* Ag2InGaTeSe3 (space group P1): r2SCAN-L energy of mixing ΔE_mix (reference states: Ag2In2TeSe3 and Ag2Ga2TeSe3, both in space group C2) 1.017 meV/atom